First-principles data

Mg3Pd2Ga7 [R-3m, No. 166]
functional: DFT-r2SCAN
reflectance (450 nm): 72 %
reflectance (550 nm): 71 %
reflectance (633 nm): 72 %
reflectance (650 nm): 72 %

BaAl2Ge2 [Pnma, No. 62]
functional: DFT-r2SCAN
reflectance (450 nm): 56 %
reflectance (550 nm): 55 %
reflectance (633 nm): 51 %
reflectance (650 nm): 50 %

Y4PSeS2 [P2/m, No. 10]
functional: DFT-r2SCAN
reflectance (450 nm): 12 %
reflectance (550 nm): 30 %
reflectance (633 nm): 65 %
reflectance (650 nm): 69 %

Cu3Au12In [P4/mmm, No. 123]
functional: DFT-r2SCAN
reflectance (450 nm): 48 %
reflectance (550 nm): 55 %
reflectance (633 nm): 81 %
reflectance (650 nm): 84 %

LaScNi2Al4 [Amm2, No. 38]
functional: DFT-r2SCAN
reflectance (450 nm): 51 %
reflectance (550 nm): 53 %
reflectance (633 nm): 55 %
reflectance (650 nm): 55 %

V [Im-3m]
functional: DFT-r2SCAN
reflectance (450 nm): 50 %
reflectance (550 nm): 53 %
reflectance (633 nm): 49 %
reflectance (650 nm): 49 %

Sr2Pd3 [Cmce, No. 64]
functional: DFT-r2SCAN
reflectance (450 nm): 45 %
reflectance (550 nm): 46 %
reflectance (633 nm): 45 %
reflectance (650 nm): 46 %

RhAl2 [I4/mmm, No. 139]
functional: DFT-r2SCAN
reflectance (450 nm): 43 %
reflectance (550 nm): 42 %
reflectance (633 nm): 44 %
reflectance (650 nm): 43 %

Mg3Ag13 [P4mm, No. 99]
functional: DFT-r2SCAN
reflectance (450 nm): 59 %
reflectance (550 nm): 94 %
reflectance (633 nm): 95 %
reflectance (650 nm): 95 %

ZrMnGe [P4/nmm, No. 129]
functional: DFT-r2SCAN
reflectance (450 nm): 46 %
reflectance (550 nm): 49 %
reflectance (633 nm): 51 %
reflectance (650 nm): 52 %

Th5Ge4As [I4/m, No. 87]
functional: DFT-r2SCAN
reflectance (450 nm): 42 %
reflectance (550 nm): 41 %
reflectance (633 nm): 40 %
reflectance (650 nm): 40 %

La3Pd2CuIn3 [P-62m]
functional: DFT-r2SCAN
reflectance (450 nm): 48 %
reflectance (550 nm): 57 %
reflectance (633 nm): 55 %
reflectance (650 nm): 55 %

Y2RhAu3Ga4 [P-4m2, No. 115]
functional: DFT-r2SCAN
reflectance (450 nm): 47 %
reflectance (550 nm): 51 %
reflectance (633 nm): 54 %
reflectance (650 nm): 56 %

Sr2Pd9Sn4 [P-3m1, No. 164]
functional: DFT-r2SCAN
reflectance (450 nm): 43 %
reflectance (550 nm): 52 %
reflectance (633 nm): 63 %
reflectance (650 nm): 65 %

TiRhGa [P-62m, No. 189]
functional: DFT-r2SCAN
reflectance (450 nm): 51 %
reflectance (550 nm): 59 %
reflectance (633 nm): 55 %
reflectance (650 nm): 55 %

Na2AuSn3 [P63/mmc, No. 194]
functional: DFT-r2SCAN
reflectance (450 nm): 60 %
reflectance (550 nm): 60 %
reflectance (633 nm): 55 %
reflectance (650 nm): 54 %

MgIr5Al4 [P4/mmm, No. 123]
functional: DFT-r2SCAN
reflectance (450 nm): 43 %
reflectance (550 nm): 46 %
reflectance (633 nm): 48 %
reflectance (650 nm): 48 %

MoZn13 [C2/m, No. 12]
functional: DFT-r2SCAN
reflectance (450 nm): 60 %
reflectance (550 nm): 58 %
reflectance (633 nm): 58 %
reflectance (650 nm): 58 %

Y3PbC [Pm-3m, No. 221]
functional: DFT-r2SCAN
reflectance (450 nm): 38 %
reflectance (550 nm): 45 %
reflectance (633 nm): 46 %
reflectance (650 nm): 46 %

La4SeS3 [Pm-3m]
functional: r²SCAN+rVV10
reflectance (450 nm): 25 %
reflectance (550 nm): 22 %
reflectance (633 nm): 59 %
reflectance (650 nm): 64 %

Ta4SiC2P [P-6m2, No. 187]
functional: DFT-r2SCAN
reflectance (450 nm): 49 %
reflectance (550 nm): 56 %
reflectance (633 nm): 56 %
reflectance (650 nm): 56 %

Ti6RhSe2 [P-62m]
functional: DFT-r2SCAN
reflectance (450 nm): 52 %
reflectance (550 nm): 58 %
reflectance (633 nm): 62 %
reflectance (650 nm): 62 %

La2Pt4Ga3Sn [P-4m2, No. 115]
functional: DFT-r2SCAN
reflectance (450 nm): 45 %
reflectance (550 nm): 52 %
reflectance (633 nm): 59 %
reflectance (650 nm): 60 %

BiRhTe [P21/c, No. 14]
functional: DFT-r2SCAN
reflectance (450 nm): 55 %
reflectance (550 nm): 53 %
reflectance (633 nm): 54 %
reflectance (650 nm): 54 %